[DD-PBE0] an O vacancy in amorphous InGaZnO4 (cooled at 270 K/ps), 168-atom sample no. 4, Fermi level at the conduction band minimum, against ½O2 (remark: a learned potential made the glass; not checked against measurements; corrected for the glass's own relaxation): lowest formation energy plus long-range migration barrier (charge +2) = 4.44 eV
[ωB97M-V/C-PCM//B3LYP-D4] the aqueous cleavage of the Si-Si bond of SiH(GeH3)2-SiH3 (a cluster model of SiGe) by HF, 3 further explicit waters, etchant at 1 mol/L, direct path with no adduct (remark: this method missed its lab check): Gibbs energy barrier at 25 °C (largest rise from the reactants or any minimum reached first) = 131.9 kJ/mol, log10 of the Eyring rate per bond in s⁻¹ (25 °C, 1 mol/L of etchant) = -10.3
[rev-vdW-DF2//r2SCAN+rVV10] bare RuAl(110) following fluorine adsorption, 4.0 × 10¹⁴ cm⁻² F added, reaction 1/2 F2(g) → F(surface), surface unit cell of 1.00 nm² (remark: r2SCAN+rVV10 missed its lab check; a rebuilt layer, which a real surface needn't reach; r2SCAN+rVV10's magnetism here may be an artefact): mean reaction energy (from zero up to this coverage) = -3.75 eV, mean reaction energy (from 1.0 per nm² up to this coverage) = -3.83 eV
[r²SCAN] β-Ga2O3 [C2/m], Fe on Ga's site, octahedral Ga site, charge +2, 3 unpaired electrons: distance from Fe to O (the 5th to 6th nearest O) = 1.96 Å, stretching force constant between Fe and O (the 5th to 6th nearest O) = 2.7 eV/Å²
[rev-vdW-DF2] CH2C(ads) → CHC(ads) + H(ads) on CoAl(110) with mixed Al/Co termination (remark: not checked against measurements): reaction energy (each species adsorbed separately) = -0.02 eV
[HSE06] 4H-SiC, Pb-on-C substitution (PbC), lattice site of multiplicity 2 and Wyckoff letter b, bonded to 4 Si, bond lengths averaging 1.88 Å: lowest stable charge = 0.00 e
[r²SCAN] amorphous mixed oxide of indium, gallium and zinc in the atomic proportions 2:3:1, O atom (bonded to 2 In, 1 Ga and 1 Zn; 3.51 Å from the defect) at interstitial H (charge +1; as a hydroxyl; nearest metals Ga at 2.6 Å, Zn at 2.6 Å, Ga at 2.6 Å, Ga at 2.9 Å and Ga at 3.3 Å) (remark: such values missed their lab check; a learned potential made the glass): quadrupole coupling C_Q of ¹⁷O = -2.68 MHz, field-gradient asymmetry η = 0.76
[HSE06 on r2SCAN+rVV10 geometries] wz-Al0.67Sc0.33N:Mg,Ti with 8.33% Mg and 8.33% Ti as percentages of all cation sites, no applied stress, one quasirandom Al24Sc16Ti4Mg4N48 supercell, single-domain homogeneous reversal by way of the h-BN-type structure: calculated band gap (at the transition state) = 2.2 eV
[r2SCAN on HSE06 geometries] alpha-quartz SiO2 [P3221], Al on Si's site next to As on Si's site, charge -1, spin 1/2, about C1 symmetry, nucleus: O with 1 As at 1.69 Å and 1 Al at 1.75 Å, 1.69 Å from the atom with the most spin (remark: this charge is never the stable one): quadrupole coupling eQVzz/h of ¹⁷O = -7.67 MHz, net spin on the atom (in its Voronoi cell) = 0.059 electrons
[optB88-vdW//rev-vdW-DF2] reaction Mo(N(CH3)2)3* → Mo(N(CH3)2)2* + N(CH3)2* on Mo(111) (remark: the same calculation in rev-vdW-DF2 missed its lab check): activation barrier from the adsorbed reactant = 0.07 eV
[r2SCAN+rVV10] HfO2 in the tetragonal P42/nmc phase with 12.5% yttrium and 12.5% niobium substitution on the cation sublattice, zero pressure, one Hf24Y4Nb4O64 SQS: mean Bader charge of Y = 2.27 e, mean Bader charge of Hf = 2.74 e, mean Bader charge of Nb = 2.84 e, mean Bader charge of O = -1.35 e
[LAK on r2SCAN geometries] amorphous mixed oxide of indium, gallium and zinc in the atomic proportions 1:3:6, O atom (bonded to 1 Ga and 2 Zn; 2.73 Å from the defect) at an O vacancy (charge 0; the missing O was bonded to 2 Ga and 1 Zn; nearest metals Ga at 1.3 Å, Ga at 1.7 Å, Zn at 2.3 Å, Ga at 3.1 Å and Zn at 3.1 Å) (remark: such values missed their lab check; a learned potential made the glass): quadrupole coupling C_Q of ¹⁷O = 5.28 MHz
[rev-vdW-DF2] Al(N(CH3)2)3 adsorbed on Al-terminated θ-CuAl2(001) (remark: this method missed its lab check on binding energies): harmonic free energy of adsorption at 10 Pa (200 °C) = -1.16 eV, harmonic free energy of adsorption at 10 Pa (300 °C) = -0.86 eV, harmonic free energy of adsorption at 10 Pa (400 °C) = -0.55 eV
[transition-state theory on RPBE with r2SCAN+rVV10's prefactor] isolated Ru adatom on W(110) with 25% In in the top layer (remark: not checked against measurements; the added element's arrangement is assumed; the prefactor is assumed, and may be tenfold off): rate per path of exchange with a surface atom (25 °C) = 6.4e-20 s⁻¹, rate per path of exchange with a surface atom (100 °C) = 1.4e-13 s⁻¹, rate per path of exchange with a surface atom (250 °C) = 2.5e-06 s⁻¹, rate per path of exchange with a surface atom (400 °C) = 0.026 s⁻¹
[DD-r2SCAN] alpha-Al2O3 [R-3c, #167], Br-on-O substitution (BrO), total magnetic moment 0 μB for q = +1 and 1 μB for q = 0 (remark: one charge is never the lowest (negative U); such values missed their lab check): relaxation energy (charge +1, from the geometry of charge 0) = 3.27 eV
[rev-vdW-DF2] N2* on Rh(111) (remark: this method missed its lab check on binding energies): harmonic free energy of adsorption at 10 Pa (200 °C) = 0.46 eV, harmonic free energy of adsorption at 10 Pa (300 °C) = 0.68 eV, harmonic free energy of adsorption at 10 Pa (400 °C) = 0.90 eV
[detailed balance with unit sticking on r2SCAN+rVV10//rev-vdW-DF2] SiH2F2 adsorbate on PtSi(011) with Si termination, indexed with axes b < a < c (remark: the same calculation in rev-vdW-DF2 missed its lab check on binding energies): log10 of the desorption rate constant in s⁻¹ (200 °C) = 12.6, log10 of the desorption rate constant in s⁻¹ (300 °C) = 12.9, log10 of the desorption rate constant in s⁻¹ (400 °C) = 13.1
[HSE06-D3(BJ) on r2SCAN+rVV10 geometries] one Ne atom on free-standing pristine monolayer 1H-WS2 (remark: r2SCAN+rVV10 missed its lab check on the few such cases measured; partly strain, at r2SCAN+rVV10's lattice constant): energy relative to the free gas (at the transition state for passing through) = 9.34 eV, barrier to pass through the sheet from its physisorption well = 9.37 eV, barrier from its well within the opening to the highest point of its way through = 0.004 eV
[ωB97M-V//r2SCAN+rVV10] amorphous TiO2 with 4.1 OH per nm², reaction Ru(tmm)(CO)3 → Ru(tmm)(CO)2* + CO (Ru(tmm)(CO)3 = tricarbonyl(trimethylenemethane)ruthenium) at a full inhibitor layer of pyridine (bound by pyridine + H* → C5H6N*; 1.4 per nm²), 1.46 nm² cell (remark: not checked against measurements; one patch of a glass that a learned potential made; the reference layer relaxed to a lower form): reaction energy (from the separated reactants to the adsorbed products) = 0.12 eV
[LAK ΔSCF on r2SCAN geometries] amorphous mixed oxide of indium, gallium and zinc in the atomic proportions 4:2:3, Zn atom (neighbours O at 1.94, 1.96 and 2.24 Å; H at 1.61 Å; nearest metal Zn at 2.57 Å; 1.61 Å from the defect) at interstitial H (charge -1; as H on metal; nearest metals Zn at 1.6 Å, Zn at 2.0 Å, Ga at 2.5 Å, In at 3.2 Å and In at 3.2 Å) (remark: not checked against measurements; a learned potential made the glass; usually not the lowest form at this charge; without the cell's charged background, about 0.2 eV higher per unit of positive charge): core-level Zn 2p binding-energy shift (relative to its element's mean in the defect-free film) = 0.04 eV
[HSE06 on r2SCAN geometries] amorphous indium zinc oxide with an atomic In:Zn ratio of 1:1, O atom (bonded to 1 In and 3 Zn; 2.67 Å from the defect) at interstitial H (charge -1; as H on metal; nearest metals Zn at 1.7 Å, In at 1.8 Å, Zn at 2.7 Å, Zn at 2.8 Å and Zn at 2.8 Å) (remark: such values missed their lab check; a learned potential made the glass; usually not the lowest form at this charge): quadrupole coupling C_Q of ¹⁷O = 2.63 MHz
[transition-state theory with Eckart tunneling on ωB97M-V//ωB97X-D3(BJ)] GeCl4 + Zn(C2H5)2 → GeCl3CH2CH3 + Zn(C2H5)Cl (gas-phase ligand exchange) (remark: not checked against measurements): log10 of the rate constant in cm³ molecule⁻¹ s⁻¹ (100 °C, high-pressure limit) = -24.6, log10 of the rate constant in cm³ molecule⁻¹ s⁻¹ (200 °C, high-pressure limit) = -22.7, log10 of the rate constant in cm³ molecule⁻¹ s⁻¹ (300 °C, high-pressure limit) = -21.4, log10 of the rate constant in cm³ molecule⁻¹ s⁻¹ (400 °C, high-pressure limit) = -20.5
[PBEsol] Hf6NiSb2 [P-62m], r2SCAN structure: mean Fermi velocity = 3.76 ×10⁵ m/s
[PBE0-D3(BJ)/SMD//B3LYP-D4] reaction of H3O⁺(aq) with the SnO2 model cluster Sn(OH)3-OSn(OH)3 that hydrolyzes the Sn–O bond, 6 additional explicit water molecules, 1 M etchant, hydrolysis (remark: this method missed its lab check; includes the metal's uptake of water; the metal may hold too few waters; forms with a further bridge, which can be much lower, were left out): Gibbs energy of the reactant complex relative to the separated reactants (25 °C) = -80.7 kJ/mol, Gibbs energy of the transition state relative to the separated reactants (Sn-O breaks, 25 °C) = -42.4 kJ/mol, Gibbs energy of the product complex relative to the separated reactants (25 °C) = -44.1 kJ/mol